{"formula": "monoclinic Mo2WS3Se3", "sg": "Cm, #8", "case": "freestanding sheet, 1-layer", "xc": "optB88-vdW", "remark": "doubtful", "electron affinity [eV]": 3.66}